Computed values

compound  space group  theory  heat of formation [eV per atom]  measured
Ir-Al compound Ir<sub>2</sub>Al<sub>9</sub>  P2<sub>1</sub>/c  r2SCAN  -0.55  -
TiSn2O6  P-421m  HSE06  -2.17  -
samarium manganese silicide (SmMnSi<sub>2</sub>)  Cmcm  r2SCAN  -0.66  -
La2SeS  R-3m  r2SCAN  -2.35  -
vanadium sulfide (V<sub>5</sub>S<sub>6</sub>)  P-31c  r2SCAN  -1.31  -
NdTmO<sub>2</sub>Te  I4mm  r2SCAN  -3.23  -
ilmenite-type magnesium metagermanate  -  r2SCAN+rVV10  -2.42  MgGeO3 (phase not stated): formation enthalpy = -1208.3 kJ/mol (298 K)
Ni-Pt-Bi compound NiPt<sub>2</sub>Bi<sub>3</sub>  P6<sub>3</sub>/mmc  r2SCAN  -0.18  -
bismuth selenide (Bi<sub>20</sub>Se<sub>3</sub>)  R-3m  r2SCAN+D4  -0.09  -
Mo<sub>2</sub>ReAsTe<sub>3</sub>  P-1  r2SCAN  -0.18  -
TiTaCN  P6<sub>3</sub>mc  r2SCAN  -1.28  -
Sc2MgHfAs4  I4/mmm  r2SCAN  -1.25  -
lanthanum zirconium nitride (LaZr<sub>2</sub>N<sub>3</sub>)  Immm  PBEsol  -1.70  -
cobalt nickel silicide (CoNiSi<sub>4</sub>)  R-3m  r2SCAN  -0.42  -
NaSc6OsBr12  R-3  r2SCAN  -1.71  -
AlB3C3  R-3c  r2SCAN  -0.03  -
H<sub>6</sub>Si<sub>2</sub>C<sub>2</sub>O<sub>3</sub>  C2  r2SCAN+rVV10  -1.20  -
TaPd6Al  P63/mmc  r2SCAN  -0.57  -
BaMgSi<sub>4</sub>O<sub>10</sub>  P4/ncc  r2SCAN  -3.08  -
LiCuAlBS<sub>4</sub>  Pc  r2SCAN  -0.93  -
lead bismuth ruthenium oxide (Pb<sub>3</sub>BiRu<sub>4</sub>O<sub>13</sub>)  Cm  r2SCAN  -1.24  -
barium gallium selenide (Ba<sub>3</sub>GaSe<sub>5</sub>)  P-1  r2SCAN+rVV10  -1.81  -
thallium indium oxide (Tl<sub>3</sub>InO<sub>6</sub>)  Ia-3  r2SCAN  -1.05  -
Dy<sub>2</sub>NCl<sub>3</sub>  Pbcn  r2SCAN+rVV10  -2.55  -